DFT results

Hf2GaC (P63/mmc) by AM05 → near-Fermi-level density of states (DOS, window half-width ≈ 0.2 eV) 0.293 states/eV per atom